First-principles data

HSE06 run on diamond cubic silicon, B_Si-Ni_i associate, charge 0, spin 1/2, about Cs symmetry, nucleus: Ni with 1 B at 2.10 Å and 7 Si at 2.44 to 2.77 Å, part of the defect and with the most spin (remark: transition-metal guests' couplings missed their lab check; much of the isotropic part may be the PAW potential's error; the orbital term is left out, and may be large) finished: ⁶¹Ni isotropic hyperfine coupling constant a_iso = 46.8 MHz